First-principles data

| Formula | Symmetry | Method | Result |
|---|---|---|---|
| ordered Cs$_{1.5}$Na$_{0.5}$BeCl$_4$ | P$\bar{3}$m1 | hybrid DFT (HSE06) | theoretical band gap 6.9 eV |
| GaCuNaF$_6$ | P$\bar{3}$1c | DFT (r2SCAN) | effective mass of electrons 30.00 m₀ |